According to BEEF-vdW, a (100)-oriented V$_5$Al surface in #65 (d$_{slab}$ = 8.6 Å) has a DOS within ~0.2 eV of E$_F$ of 1.269 states/eV per atom.
According to r²SCAN, Bi substituting for Sb (site 2 of 3) in Co4AsSb3 in Pmm2 (1 in 12) has a DOS within ~0.4 eV of E$_F$ of 0.663 states/eV per atom.
At the r²SCAN level, a neutral Pt-on-Pd antisite in MgPt6Pd in Fm-3m (32-atom cell, from the pure elements) shows a defect formation enthalpy ΔH$_f$ of 0.04 eV.
According to r²SCAN, a (110)-oriented LaZnSi surface in #109 (d$_{slab}$ = 6.0 Å) has a DOS within ~0.2 eV of E$_F$ of 0.535 states/eV per atom.